water-induced Hf–N bond breaking at an oxidized hafnium nitride surface under aqueous conditions (cluster model: Hf(OH)3-NH2), microsolvated by 3 additional waters, hydrolysis in pure water; LC-ωPBE-D3(BJ)/SMD//B3LYP-D4 (remark: this method missed its lab check; the metal has fewer neighbors than in many solids, so may react far more easily than its film; the metal may hold too few waters; ωB97M-V's barriers on metals are below measured ones); largest free energy barrier at 25 °C measured from the reactants or any preceding minimum: 53.1 kJ/mol; log10 of the Eyring rate constant per bond (s⁻¹) in pure water at 25 °C: 3.5
a-InZnO (In:Zn = 2:1), In atom (bonded to 5 O at 2.13 to 2.28 Å), no defects, quench #6; r²SCAN with semicore states (remark: such values missed their lab check, which had only other elements; a learned potential made the glass); ¹¹⁵In NMR quadrupolar coupling parameter C_Q: 128 MHz